Simulation summary

Co solute in Nb1 Si2 [P6_222] (rich limits set by the pure elements or spontaneous vacancies, ignoring other compounds) was studied in optB86b-vdW on r²SCAN geometries (remark: the same calculation in r2SCAN missed its lab check), where its equilibrium activation energy of diffusion by Si vacancies, from its most stable site (Nb-rich) equals 2.13 eV and its equilibrium activation energy of diffusion by Si vacancies, from its most stable site (Si-rich) equals 3.86 eV. Within PBEsol on r²SCAN geometries, Be solute in Si2 Ti1 [Fddd] (rich limits set by the pure elements or spontaneous vacancies, ignoring other compounds) (remark: the same calculation in r2SCAN missed its lab check) is found to have an equilibrium activation energy of diffusion by Si vacancies, from its most stable site (Ti-rich) of 2.58 eV and an equilibrium activation energy of diffusion by Si vacancies, from its most stable site (Si-rich) of 3.94 eV.